DFT-r2SCAN predicts that Ca2 O3 Sr1 (P-3m1, #164) (300 K) has a single-grain lattice thermal conductivity κl (a axis, 100 nm grain) of 6.8 W/mK, a lattice thermal conductivity along the b axis within a single 100 nm grain of 6.8 W/mK and a phonon thermal conductivity in the c direction inside one 100 nm grain of 4.5 W/mK.
r2SCAN+U predicts that F8 In2 Mn1 (C2/m, #12) (300 K) has a frequency at 50% cumulative lattice thermal conductivity for 100 nm grains of 62 1/cm and a frequency at 90% cumulative lattice thermal conductivity for 100 nm grains of 211 1/cm.
DFT-r2SCAN gives TlCuZrS3 (Cmcm) a formation enthalpy of -1.18 eV per atom.
DFT-r2SCAN gives 4H-ZnSe (remark: signs depend on the cell's orientation) a SHG coefficient d33 of 25.4 pm/V and a SHG coefficient d31 of -11.5 pm/V.
DFT-HSE06 predicts that K2ZrSi3O9 (P63/m) has a clamped-ion dielectric permittivity ε(∞) of 2.63, an index of refraction of 1.62, a n_max − n_min of 0.038, a below-gap reflectance of 0.056 and an electronic polarizability volume of 17.9 Å³ per formula unit. Measurements on it find a refractive index of 1.653 (wadeite, at 589 nm, along c). Measurements on K2ZrSi3O9 (wadeite, P-6) find a size of the birefringence of 0.03 (at 589 nm).
r2SCAN+rVV10 predicts that Cd1 S1 Te4 Zn4 (Imm2, #44) (300 K) has a single-grain lattice thermal conductivity κl (a axis, 100 nm grain) of 4.7 W/mK, a lattice thermal conductivity along the b axis within a single 100 nm grain of 2.9 W/mK and a phonon thermal conductivity in the c direction inside one 100 nm grain of 3.4 W/mK.
DFT-r2SCAN predicts that O6 Ru1 Sc1 Sr1 (P312, #149) has a mean on-site force constant Φii of Sr of 83 N/m, a mean on-site force constant Φii of Sc of 199 N/m, a mean on-site force constant Φii of Ru of 589 N/m and a mean on-site force constant Φii of O of 181 N/m.
HSE06 + spin-orbit coupling gives electrons as charge carriers in Na2 O7 S2 (P-1, #2) a Seebeck coefficient (1e+18 cm⁻³ doping, 900 K) of -561 μV/K, a Seebeck coefficient (1e+19 cm⁻³ doping, 900 K) of -364 μV/K and a Seebeck coefficient (1e+20 cm⁻³ doping, 900 K) of -178 μV/K.